Computed values

orthorhombic gallium(III) sulfide (space group No. 60) was studied in DD-r2SCANH, where its calculated E_g equals 1.73 eV. Experiment gives Ga2S3 (Cc) a band gap of 3.2 eV.
Within PBEsol, trigonal Ga3AlAs2Sb2 (space group No. 156) (-3% biaxial strain parallel to (11-20), zero out-of-plane strain) is found to have a calculated E_g of 0.00 eV.
Within PBEsol, monoclinic Ti6Al3C2N (space group No. 8) is found to have an atomic volume of 13.4 Å³ per atom.
Within SevenNet-l3i5 (machine-learned potential), hexagonal rubidium copper selenide (RbCuSe) (space group No. 187) is found to have an atomic volume of 27.2 Å³ per atom.